Calculated properties

TiV5 in Cmmm, (100) surface, 6.4 Å film | MACE-MPA-0 (machine-learned potential) | surface energy σ: 2.22 J/m²
Sn2Pb3SeTe4 in Imm2, (100) face, 8.9 Å film | HISS | theoretical band gap: 1.05 eV
YScAl2N4 in R3m, (11-20) surface, 6.2 Å film | r²SCAN+SOC | theoretical Eg (direct): 1.977 eV
dicalcium cuprate (Ca2CuO3) in Immm, Pt_Cu, 20% Pt | GGA-PBEsol (remark: doubtful: the average over energy may be far from the value at the Fermi level itself, and can even change the other way) | electronic density of states near the Fermi level (within about 0.4 eV): 0.119 states/eV per atom
FeTiP in P-62m, Se_P (next to 3 Fe and 6 Ti), 1 in 9 | DFT-LDA | electronic density of states near the Fermi level (within about 0.4 eV): 0.797 states/eV per atom
HgGeSe in Pmn21, (110) face, 6.6 Å film | DFT-LDA | EA: 4.33 eV
FeRuLaP2 in I-4m2 | HSE (remark: doubtful: it includes the strain energy of another functional's geometry) | enthalpy of formation: -0.87 eV per atom
Ni3V in Pmmn, (100) face, 8.1 Å film | DFT-LDA | work function: 5.26 eV
Ag5Pt in C2/m | BEEF-vdW | electronic density of states near the Fermi level (within about 0.4 eV): 0.317 states/eV per atom
TiZrGe2O8 in Cm, neutral V_Ge (6-fold site), 36-atom cell, from the pure elements | HSE (remark: doubtful: it includes the strain energy of another functional's geometry) | energy of formation: 12.51 eV
Ta4Cu3 in P6/mmm | HSE | enthalpy of formation: 0.08 eV per atom
Zn3Rh4Sb in I4/mmm, (100) face, 10.8 Å film | r²SCAN | surface energy σ: 1.55 J/m²